Simulation summary

AlNi4Zn3 [I4/mmm, #139], at 7.5 GPa
functional: vdW-DF3-opt2
density of states within about 0.2 eV of the Fermi level: 0.341 states/eV per atom

IrRh3 [Pm-3m, #221], -3% uniaxial strain along [001]
functional: optB88-vdW
density of states within about 0.2 eV of the Fermi level: 1.335 states/eV per atom
mean Fermi velocity: 4.875 10⁵ m/s
energy relative to the unstrained cell: 13.44 meV/atom
uniaxial stress, positive in tension: -9.956 GPa

VMo2NbC4 [Cmmm]
functional: r2SCAN+SOC
density of states within about 0.2 eV of the Fermi level: 0.504 states/eV per atom

CaTaIr2Al [I-4m2], on the lattice of CaZrIr2Al
functional: DFT-PBEsol
density of states within about 0.2 eV of the Fermi level: 0.648 states/eV per atom
Drude plasma energy (mean over directions): 3.470 eV
Drude plasma energy (in the basal plane): 3.385 eV
Drude plasma energy (along c): 3.633 eV
resistivity times mean free path, ρλ (mean over directions): 14.96 10⁻¹⁶ Ω m²
resistivity times mean free path, ρλ (in the basal plane): 15.88 10⁻¹⁶ Ω m²

Sc4S [R-3m]
functional: MS1
density of states within about 0.2 eV of the Fermi level: 1.260 states/eV per atom

Ta2Nb3CN4 [P3m1]
functional: DFT-r2SCAN
density of states within about 0.2 eV of the Fermi level: 0.282 states/eV per atom

FePtCu2 [P4mm]
functional: r2SCAN+rVV10
density of states within about 0.2 eV of the Fermi level: 0.475 states/eV per atom
mean Fermi velocity: 5.488 10⁵ m/s
spin polarisation near the Fermi level: -40.24 %
largest spin moment on one atom: 3.171 μB

InTa7 [Fm-3m, #225]
functional: MS2
remark: doubtful: the average over energy may be far from the value at the Fermi level itself, and can even change the other way
density of states within about 0.2 eV of the Fermi level: 1.173 states/eV per atom

SbTi3 [Cmcm, #63]
functional: DFT-r2SCAN
density of states within about 0.2 eV of the Fermi level: 1.062 states/eV per atom

GeSiSn [P3m1, #156], +1% biaxial strain in the (0001) plane
functional: DFT (LDA)
density of states within about 0.2 eV of the Fermi level: 0.047 states/eV per atom

HfN4TiW2 [Pmm2, #25]
functional: DFT-r2SCAN
density of states within about 0.2 eV of the Fermi level: 0.243 states/eV per atom
spin polarisation near the Fermi level: -25.57 %
largest spin moment on one atom: 0.165 μB

NbAuAl [P-6m2]
functional: DFT-r2SCAN
density of states within about 0.2 eV of the Fermi level: 0.592 states/eV per atom
mean Fermi velocity: 2.916 10⁵ m/s
Drude plasma energy (mean over directions): 3.037 eV
Drude plasma energy (in the basal plane): 3.149 eV
Drude plasma energy (along c): 2.797 eV
resistivity times mean free path, ρλ (mean over directions): 16.80 10⁻¹⁶ Ω m²